* NaNCO (No. 160), under 4 GPa pressure: HSE06@PBE calculated lowest direct bandgap 6.283 eV
* Na2O (Fm-3m), -2% uniaxial strain along [001]: HSE06 calculated lowest direct bandgap 3.440 eV
* Li$_{2}$CN$_{2}$ (No. 139), [100], [001] shear strain component = +5.4%: HSE06@PBE calculated lowest direct bandgap 4.868 eV
* PtRb$_{2}$Te$_{2}$ (No. 71): HSE06@PBE calculated lowest direct bandgap 2.280 eV
* zinc-blende GaAs (F-43m), +3% biaxial strain in the (001) plane: PBE+D3(BJ) (remark: doubtful: the gap is so narrow that the bands may be crossed or inverted) calculated lowest direct bandgap 0.071 eV; vs experiment: unstrained GaAs (sphalerite, F-43m): band gap 1.43 eV (at Γ)
* Al2PAs (P3m1), +2.4% biaxial strain in the (11-20) plane: GW (G0W0 from PBE) calculated lowest direct bandgap 2.454 eV
* AlBAs2 (P-4m2): HSE06@PBE calculated lowest direct bandgap 1.399 eV
* tetragonal BaO2 (I4/mmm), -2.4% biaxial strain in the (001) plane: PBE0@PBE calculated lowest direct bandgap 4.779 eV
* Al$_{2}$PSb (No. 156): HSE06 calculated lowest direct bandgap 0.827 eV
* trigonal Bi$_{2}$Mg$_{3}$: r2SCAN+D3(BJ) calculated lowest direct bandgap 0.487 eV
* InScN$_{2}$ (No. 156), +2.4% (0001) biaxial strain: HSE06 calculated lowest direct bandgap 2.378 eV
* zincblende AlAs (No. 216), +1% uniaxial strain parallel to [111]: GLLB-SC calculated lowest direct bandgap 3.225 eV; vs experiment: unstrained AlAs (zincblende, F-43m): smallest direct gap 3.14 eV (300 K, transmission)